Computed values

formula  space group  system  functional  remark  result
L12 FePd3  Pm-3m  Sb substituting for Fe, 25% Sb  DFT (r2SCAN)  -  density of states N(E) averaged over approximately EF ± 0.4 eV 0.685 states/eV per atom; spin polarisation in the vicinity of the Fermi level -40.90 %; total spin moment per cell 13.28 Bohr magnetons; highest spin magnetic moment among all atomic sites 3.610 Bohr magnetons
Ca2ScAg3  P4/mmm  Cd substituting for Ag (14-fold site), 1 in 12  DFT (LDA)  -  density of states N(E) averaged over approximately EF ± 0.4 eV 0.763 states/eV per atom
SrLaRu2Si2  P4mm  -  WC  -  density of states N(E) averaged over approximately EF ± 0.4 eV 0.637 states/eV per atom
Pd3Au7  C2/m  neutral Au antisite on the Pd site (next to 10 Au and 2 Pd), calculated in a cell of 30 atoms  r2SCAN+SOC  -  density of states N(E) averaged over approximately EF ± 0.4 eV 0.354 states/eV per atom
CaFeSn3  I4mm  neutral Fe vacancy, 25-atom cell  DFT (LDA)  -  density of states N(E) averaged over approximately EF ± 0.4 eV 0.727 states/eV per atom; spin polarisation in the vicinity of the Fermi level -39.73 %; total spin moment per cell 6.164 Bohr magnetons; highest spin magnetic moment among all atomic sites 1.925 Bohr magnetons
BaPdGa6  P4/mmm  -  rev-vdW-DF2  -  density of states N(E) averaged over approximately EF ± 0.4 eV 0.327 states/eV per atom
Nb5WC2N4  Imm2  neutral Nb-site vacancy (site 3 of 3), calculated in a cell of 24 atoms  DFT (r2SCAN)  -  density of states N(E) averaged over approximately EF ± 0.4 eV 0.351 states/eV per atom
MoPt2Si3  Pmc21  -  vdW-DF3-opt1  -  density of states N(E) averaged over approximately EF ± 0.4 eV 0.215 states/eV per atom
In2Al2N3Sb  Pm  O-on-N substitution (site 3 of 6), 1 out of 12  HSE12  -  density of states N(E) averaged over approximately EF ± 0.4 eV 0.082 states/eV per atom
BiCoO3  Pnma  neutral O-site vacancy (2-fold site), calculated in a cell of 40 atoms  DFT-PBEsol  -  density of states N(E) averaged over approximately EF ± 0.4 eV 0.570 states/eV per atom; spin polarisation in the vicinity of the Fermi level -18.58 %; highest spin magnetic moment among all atomic sites 1.994 Bohr magnetons
TaCu3Zn2  P4/mmm  neutral Ta-site vacancy, calculated in a cell of 24 atoms  vdW-DF-cx  -  density of states N(E) averaged over approximately EF ± 0.4 eV 0.459 states/eV per atom
SnPt3Se8  P-3m1  -  HISS  doubtful: the average over energy may be far from the value at the Fermi level itself, and can even change the other way  density of states N(E) averaged over approximately EF ± 0.4 eV 0.052 states/eV per atom
HfPdGa  P-62c  Ni-on-Pd substitution (10-fold site), 1 out of 12  DFT-PBEsol  -  density of states N(E) averaged over approximately EF ± 0.4 eV 0.432 states/eV per atom
TaPd6Te  P4/mmm  Cu-on-Pd substitution (next to 8 Pd and 4 Ta), 1 out of 24  DFT-PBEsol  -  density of states N(E) averaged over approximately EF ± 0.4 eV 0.501 states/eV per atom
LaRhAl4Si2  P4/mmm  Sn-on-Al substitution, 1 out of 16  SOGGA11  -  density of states N(E) averaged over approximately EF ± 0.4 eV 0.311 states/eV per atom
Pt5S5Se4Te  P3m1  neutral O interstitial, 45-atom cell  rVV10  -  density of states N(E) averaged over approximately EF ± 0.4 eV 0.273 states/eV per atom
Sc4Rh8TlInAl2  I4/mmm  -  DFT-PBEsol  -  density of states N(E) averaged over approximately EF ± 0.4 eV 0.289 states/eV per atom; Hill-averaged shear modulus GH 80.93 GPa; VRH Young's modulus 210.2 GPa; maximum zone-centre phonon frequency ω_max of the modelled cell 332.3 cm-1; formation energy referenced to the P4/mmm phases of Sc2Rh4InAl and Sc2Rh4TlAl 0.160 meV per atom; Poisson's ratio (Hill) 0.299
PtCu2  I41/amd  -  vdW-DF3-opt2  -  density of states N(E) averaged over approximately EF ± 0.4 eV 0.533 states/eV per atom
RuNi2Al3  P-3m1  neutral Al antisite on the Ru site, calculated in a cell of 36 atoms  DFT-PBEsol  -  density of states N(E) averaged over approximately EF ± 0.4 eV 0.465 states/eV per atom
TiAuAl2  P4/mmm  neutral Ti-site vacancy, calculated in a cell of 32 atoms  DFT (r2SCAN)  -  density of states N(E) averaged over approximately EF ± 0.4 eV 0.462 states/eV per atom
YCoAl5  P4/mmm  neutral Y-site vacancy, calculated in a cell of 28 atoms  DFT-PBEsol  -  density of states N(E) averaged over approximately EF ± 0.4 eV 0.373 states/eV per atom
TiHfTaSe6  P3m1  neutral interstitial Ta, calculated in a cell of 36 atoms  r2SCAN-L  -  density of states N(E) averaged over approximately EF ± 0.4 eV 0.444 states/eV per atom
rutile-type IrO2  -  Pb-on-Ir substitution, 1 out of 8  OFR2  -  density of states N(E) averaged over approximately EF ± 0.4 eV 0.472 states/eV per atom
Ag2TeSe4  Pbam  vanadium-on-Te substitution, 1 out of 4  DFT-PBEsol  -  density of states N(E) averaged over approximately EF ± 0.4 eV 0.371 states/eV per atom; spin polarisation in the vicinity of the Fermi level 14.07 %; total spin moment per cell 1.182 Bohr magnetons; highest spin magnetic moment among all atomic sites 1.161 Bohr magnetons
TiNi2Al3  P4/mmm  Ta substituting for Ti, 1 in 4  TASK  -  density of states N(E) averaged over approximately EF ± 0.4 eV 0.435 states/eV per atom
Ta2Se3Te  P-6m2  neutral O interstitial, 36-atom cell  r2SCAN+D3(BJ)  doubtful: the cells may differ in a second way, such as a distortion that only some of them made, so their differences needn't come from the stated change  density of states N(E) averaged over approximately EF ± 0.4 eV 0.623 states/eV per atom
SrRu2IrGa4  R-3m  -  hybrid DFT (HSE06)  -  density of states N(E) averaged over approximately EF ± 0.4 eV 0.406 states/eV per atom
Cu2GeTe3  P1  -  DFT (LDA)  -  density of states N(E) averaged over approximately EF ± 0.4 eV 0.290 states/eV per atom
Zr2TiSn  P4/mmm  Ta-on-Zr substitution, 1 out of 16  DFT (r2SCAN)  -  density of states N(E) averaged over approximately EF ± 0.4 eV 1.162 states/eV per atom
Ca8Bi5S  I-4  neutral Bi vacancy (site 1 of 2), 28-atom cell  r2SCAN+D4  doubtful: the average over energy may be far from the value at the Fermi level itself, and can even change the other way  density of states N(E) averaged over approximately EF ± 0.4 eV 0.105 states/eV per atom
Sr2Au4ZnAl3  P-4m2  Ag-on-Au substitution (site 2 of 3), dopant: Ag, 25%  DFT-PBEsol  -  density of states N(E) averaged over approximately EF ± 0.4 eV 0.506 states/eV per atom
Ca3La3Sn4  Amm2  Zr-on-La substitution (site 1 of 2), 1 out of 9  hybrid DFT (HSE06)  -  density of states N(E) averaged over approximately EF ± 0.4 eV 0.438 states/eV per atom